Within LAK, the Al3AsSb2(11-20) surface (P3m1) (slab thickness = 10.6 Å) is found to have an ionization potential (IP) of 5.15 eV.
Within PBE, the (11-20) surface of ZnSiSb2 (R3m) (8.6 Å film) is found to have an ionization potential (IP) of 4.55 eV.
A sheet of CdBrI (P3m1) (2 layers) was studied in HSE06@PBE (remark: doubtful), where its ionization potential (IP) equals 7.07 eV.
Within LAK, the (100) surface of HgGeSe2 (Pmn21) (9.8 Å film) is found to have an ionization potential (IP) of 5.48 eV.